[DFT-r2SCAN] amorphous oxide with a metal composition of In:Ga:Zn = 2:1:2, Zn atom (bonded to 4 O; 3.96 Å from the defect) at an O vacancy (charge +2; the missing O was bonded to 2 In and 1 Zn; nearest metals In at 2.1 Å, In at 2.4 Å, Zn at 2.7 Å, Ga at 3.1 Å and Zn at 3.4 Å) (remark: such values missed their lab check; a learned potential made the glass): zinc-67 quadrupolar coupling C_Q = -19.6 MHz, quadrupolar asymmetry parameter η_Q = 0.66
[r²SCAN+rVV10//rev-vdW-DF2] the reaction SiFI3* → SiI3* + F* on Si-terminated C54-TiSi2(111) (remark: the same calculation in rev-vdW-DF2 missed its lab check; the path may rise further; only an estimate, as no saddle converged; further bonds break past the saddle): reaction barrier measured from the adsorbed reactant = 0.35 eV, E_TS relative to the gas-phase reactant = -0.28 eV
[DFT (LDA)] Sr-doped, O-deficient tetragonal ZrO2 (P42/nmc) with Sr on 3.12% of cation sites and compensating vacancies on 1.56% of O sites, σ = 0, single SQS configuration, Zr31SrO63 (remark: not checked against measurements): smallest pseudocubic lattice constant = 5.049 Å, pseudocubic lattice parameter b_pc, with a_pc ≤ b_pc ≤ c_pc = 5.049 Å, largest pseudocubic lattice parameter = 5.114 Å
[r²SCAN+rVV10] clean (111) facet of Cu, inhibitor layer of 1,3-diisopropylimidazol-2-ylidene (bound by IiPr → IiPr*), 1.48 nm² supercell, coverage of 0.7 molecules/nm²: work function Φ = 3.52 eV
[ωB97M-V/SMD//B3LYP-D4] third transition state for HF-assisted hydrolysis of the Si–N bond in the silicon nitride cluster model Si(NH2)3-NHSiH3 in aqueous solution, 3 further explicit waters, etchant at 1 mol/L, associative path; at this point: H transfer: Si-N WBO (bond to leaving group) = 0.59, IAO atomic charge at the Si centre = 1.72 e, charge of the departing N atom in the intrinsic atomic orbital basis = -1.08 e
[ωB97M-V//ωB97X-D3(BJ)] dissociative ionization of gaseous CoCl2(AsH3) into CoCl(AsH3) + Cl⁺ + 2 e⁻ by electron impact (remark: not checked against measurements): thermochemical threshold at 0 K = 16.51 eV
[RPBE] ZrB2 [P6/mmm], AlB2-type structure, in shear on (11-22) along [11-2-3], other stresses relaxed: true stress in shear at 1.4% strain = 2.48 GPa, true stress in shear at 3.5% strain = 6.18 GPa, true stress in shear at 7% strain = 12.1 GPa, true stress in shear at 10.5% strain = 17.7 GPa, true stress in shear at 14% strain = 23.0 GPa, true stress in shear at 17.5% strain = 28.2 GPa
[LDA on rescaled PBEsol geometries] ruthenium monoaluminide [Pm-3m], step along [1-10] on the (110) surface, (3 3 -1) vicinal, 8.9 Å terraces, step height 1 layer, no reconstruction, 2nd-lowest-energy edge termination (PBEsol, midpoint μ), min. CN = 7 at Ru, Al deficit 0.5 atoms/period vs bulk + terraces (remark: such dipoles came out smaller than the few measured ones): step-edge dipole p_step per unit cell along the step (positive if the work function drops) = -0.012 D
[RPBE ΔSCF on r²SCAN+rVV10 geometries] uncovered (110) face of molybdenum, N atom (bonded to 3 C, and to Mo of the surface) of intact adsorbed NEt3, coverage = 0.89/nm2 (remark: its lab check passed, but had no case like this): nitrogen 1s electron binding energy below the Fermi level after calibration against a single experimental peak = 400.12 eV
[DFT-r2SCAN] amorphous InGaZnO4 cooled from the melt at 270 K/ps, O vacancy holding one H (charge 0; as H on metal; the missing O was bonded to 2 In and 1 Ga; nearest metals In at 2.0 Å, Zn at 2.2 Å, Zn at 2.6 Å, Zn at 2.7 Å and Ga at 2.9 Å) (remark: not checked against measurements; a learned potential made the glass; it may ionize in a larger cell): standard deviation σ of the entire In, Ga and H hyperfine pattern in ESR = 613.4 mT, residual In, Ga and H hyperfine-induced ESR width without the dominant nucleus (SD of the full spectrum about its centre) = 15.2 mT, effective fraction of the ~170-atom cell over which the spin is delocalised (participation ratio) = 0.031
[DD-PBE0] peroxide center from intrinsic hole trapping (q = +2) in amorphous indium-gallium-zinc oxide with a metal atom ratio of 4:2:3, on atoms within a few Å of an O site at the top of the valence band, originally bonded to In at 2.10 Å, In at 2.11 Å, In at 2.17 Å, Zn at 2.34 Å, Fermi level at the conduction band minimum, against the perfect film (remark: a learned potential made the glass; not checked against measurements, and a related check on crystals missed; one site in one model): charged-state formation energy (q = +2) = 3.81 eV
[r²SCAN+rVV10] hydroxylated bixbyite In2O3(111) (3.4 bridging OH per nm²) with adsorbed HF, undissociated, 0.56 molecules/nm² (remark: not checked against measurements; at best metastable, as a reacted form is lower in r2SCAN+rVV10): E_slab+ads − E_slab − E_ads,free = -1.03 eV
[DFT-r2SCAN] aluminium, substitutional yttrium (YAl) (remark: the same calculation in PBEsol missed its lab check): diagonal component of the isotropic elastic dipole tensor, P_11 = P_22 = P_33 (positive for lattice expansion) = 10.2 eV
[r²SCAN+rVV10//rev-vdW-DF2] sublimation Zn2(C10H24N3O)2(Me)2(s) → Zn2(C10H24N3O)2(Me)2(g) (C10H24N3O has SMILES CN(C)CC([O-])(CN(C)C)CN(C)C), molecular crystal in the P21/c structure, primitive cell of 2 formula units (remark: the same calculation in rev-vdW-DF2 missed its lab check on differences between like compounds): electronic energy change on sublimation (no vibrational terms) = 178.6 kJ mol⁻¹, enthalpy change on sublimation at 298 K = 175.8 kJ mol⁻¹
[B2GP-PLYP-D3(BJ)//ωB97X-D3(BJ)] TaClBr3 + Br⁻ channel of DEA to gaseous TaClBr4 (remark: not checked against measurements): thermochemical threshold at 0 K = -0.17 eV
[DFT (LDA)] HfO2 (polar orthorhombic, No. 29) doped with Lu and Ta on 12.5% and 12.5% of the cation sites respectively, 0 GPa, Hf24Lu4Ta4O64 quasirandom supercell, single configuration, single domain, 1-axis on the long axis, 3-axis on the polarization vector as defined from cubic fluorite (remark: not checked against measurements): elastic tensor component C44 = 93 GPa, elastic tensor component C55 = 97 GPa, elastic tensor component C66 = 139 GPa
[optB88-vdW//rev-vdW-DF2] reaction CH3CH2CHC* → CH3CHCHC* + H* on Si-terminated ZrSi2(021) (axes c < a < b) (remark: the same calculation in rev-vdW-DF2 missed its lab check): reaction barrier measured from the adsorbed reactant = 0.96 eV
[DD-r²SCAN] elemental silicon, substitutional scandium (ScSi), total magnetic moment 0 μB for q = +1 and 1 μB for q = 0, metastable configuration at q = 0 (remark: it has rearranged away from the named sites; such values missed their lab check): PL FWHM (0 K, electron capture, initial charge +1) = 0.09 eV, emission bandwidth at 0 K for hole capture by a center of charge 0 = 0.11 eV
[PBEsol (partly with r²SCAN force constants) + T-matrix and Boltzmann transport] zinc-blende InP [F-43m], Ge on P's site, charge -1, no free-carrier scattering, 1e20 defects/cm³ (remark: the same calculation in r2SCAN missed its lab check on dopants that give free carriers; the defect's scattering is probably a little low): κ_lat at 300 K with the defect modeled as a pure force-constant perturbation = 36.4 W/(m·K)
[HSE06 ΔSCF on r²SCAN+rVV10 geometries] α-cristobalite SiO2(101) with 4.9 single silanols per nm², C atom (in C9H27N3Sn; bonded to 3 H and N; one of 6 alike) of reacted Sn(iPr)(NMe2)3 (turned into C9H27N3Sn (with H2 from the slab, on O)), coverage 0.61 per nm² (remark: not checked against measurements; other products may be lower): core-level C 1s binding-energy shift (relative to C bonded to 3 H and N in gaseous Sn(iPr)(NMe2)3) = 0.88 eV
[r²SCAN+rVV10] HfO2(-111) (monoclinic, chlorinated surface, 9.2 Cl/nm²), reaction HfH2* + 2 Cl* → Hf vacancy + HfH2Cl2(g) at a top Hf atom (originally bonded to 4 O and 3 Cl), lateral cell area of 1.31 nm² (remark: not checked against measurements; includes the strain of a crowded layer; may include a rearrangement of the surface): desorption energy (E_des) of the etch product = 3.66 eV
[r²SCAN+rVV10] hexagonal wurtzite Al0.67Sc0.33N(0001) slab between the N-terminated (111) surfaces of two NbN electrodes shorted together, thickness 8 cation layers, zigzag-chain ordering of the minority cation, B1-NbN strained to the film's in-plane lattice, single domain, abrupt interfaces, P pointing from the first layer to the last (remark: not checked against measurements; the electrode is strained by up to 5.0%; an electrode reconstructed): DOS(E_F) of cation plane 7 = 0.00095 per eV per cation, DOS(E_F) of cation plane 8 = 0.0098 per eV per cation
[HSE06 on r²SCAN+rVV10 geometries] substitutional La on the Hf site with a paired O vacancy at the 180° domain boundary on the (010) plane in polar Pca2₁ Hf0.5Zr0.5O2, Pbca-like wall with tetragonal mode reversed and polar layers in registry, layered cation order along c, q = +1, defect pair at (0, 0, 0) and (-0.25, -0.25, -0.25) in the nonpolar parent cell, 3-fold coordinated O site, one pair per 53 Å² of wall, wall motion with O passing through the cation plane (remark: not checked against measurements; uncorrected for its images' field, which can attract the wall): activation energy for the domain wall to step through the defect (easier direction) = 0.731 eV, barrier to the wall stepping through the defect in the less favorable direction = 1.948 eV, ΔE_barrier for the DW to pass the defect, overall, easier direction = 0.972 eV, ΔE_barrier for the DW to pass the defect, overall, harder direction = 2.156 eV
[r²SCAN-D4//ωB97X-D3(BJ)] an intermediate of the gas-phase ligand exchange TiBr4 + AlH3 → TiHBr3 + AlH2Br, singlet, with both the old and the new bonds (remark: not checked against measurements): H − H(separated reactants) at 298 K = -77.0 kJ mol⁻¹